MgAl2O4 (I-42d)
functional: r²SCAN
energy of formation: -3.17 eV per atom
expt.: MgAl2O4 (spinel, Fd-3m): formation enthalpy -2288 kJ/mol (298 K)

tetragonal Cu2LaSi2 (I4/mmm, no. 139)
functional: r²SCAN
bulk modulus: 113 GPa

monoclinic KNaNpO3 (C2/m, no. 12)
functional: r²SCAN
remark: the magnetic order is undecided
net moment: 0.50 μB per atom

hexagonal AsV (010) (P6_3/mmc, no. 194)
functional: r²SCAN+rVV10
work function: 5.09 eV

orthorhombic BiO4Ru (Pna2_1, no. 33)
functional: HSE06
mean altermagnetic splitting in HSE06: 0.034 eV

orthorhombic HgRb2Sn (100) (Cmcm, no. 63)
functional: r²SCAN
ionization potential: 1.72 eV

orthorhombic Cl2Li5PS4 (Amm2, no. 38)
functional: diffusion Monte Carlo on cohesion (with LDA's fixed nodes, against r²SCAN)
correction by diffusion Monte Carlo to the cohesive energy: 0.05 eV per atom

Nb4Mn8AlSn3 (Pm-3m), (210) surface
functional: r²SCAN+rVV10
surface energy: 1.88 J/m²